First-principles data

Task: estimate the PBEsol result for Se substituting for As in InGa4P3As2 (I-4m2) (1 in 6).
Answer: ΔE_sub 0.3 eV

Task: estimate the PBEsol result for Cu_Ir (site 2 of 2) in Pu2Ir (P31m) (substitution level 1/9).
Answer: ΔE_sub 1.5 eV

Q: What does HSE06 give for W_Ni in hexagonal perovskite barium nickel trioxide (substitution level 1/6) (remark: doubtful: it includes the strain energy of another functional's geometry)?
A: The ΔE_sub is -5.8 eV.

Task: estimate the N12 result for Ir substituting for Co in CoNi2Zn (I4/mmm) (1 in 8) (remark: doubtful: it includes the strain energy of another functional's geometry).
Answer: ΔE_sub 0.0 eV

Q: What does r2SCAN+SOC give for Mo substituting for Ta in TaNbCo3Cu (Amm2) (1 in 6) (remark: doubtful: it includes the strain energy of another functional's geometry)?
A: The ΔE_sub is 0.5 eV.

Q: What does MS-PBEl give for As_Ge (next to 2 Ge and 2 Si) in Sn3Ge4Si5 (Pm) (substitution level 1/8) (remark: doubtful: it includes the strain energy of another functional's geometry)?
A: The ΔE_sub is 0.4 eV.

Task: estimate the r2SCAN result for Fe_Ru (site 2 of 3) in BiRu3O6 (R3) (substitution level 1/9) (remark: doubtful: the cells may be in different spin or electronic states, so their differences needn't come from the stated change).
Answer: ΔE_sub -1.8 eV

Q: What does r2SCAN give for Lu substituting for Ba in scheelite-type BaWO4 (I41/a) (1 in 4)?
A: The ΔE_sub is 1.6 eV.

Task: estimate the PBEsol result for N_C (site 2 of 5) in TiSi3TaC5 (P3m1) (substitution level 1/20).
Answer: ΔE_sub -1.6 eV

Q: What does HSE06 give for Sn substituting for In in Y6RuIn2 (P31m) (1 in 6) (remark: doubtful: the cells may differ in a second way, such as a distortion that only some of them made, so their differences needn't come from the stated change)?
A: The ΔE_sub is -1.1 eV.

Q: What does PBEsol give for Ru_Ir (next to 1 Au and 6 La) in La6Ir2CoAu (R3) (substitution level 1/6)?
A: The ΔE_sub is 1.0 eV.

Task: estimate the r2SCAN result for Sb_Sn in SnGe5Si2 (I-4) (substitution level 1/5).
Answer: ΔE_sub 0.8 eV